hybrid DFT (HSE06) gives B on the C site (site 4 of 4) in triclinic ordered TiTa₀.₇₅Nb₀.₂₅C₂ (space group P1̄) (1-in-16 replacement) a near-Fermi-level density of states (DOS, window half-width ≈ 0.4 eV) of 0.238 states/eV per atom. DFT (r2SCAN) predicts that a neutral Sb vacancy defect (site 5 of 7) in triclinic InGa₃Al₃Sb₇ (space group P1) (28 atoms per supercell) (remark: doubtful) has a net spin magnetic moment per cell of 0.444 μ_B and a largest atomic spin magnetic moment of 0.069 μ_B.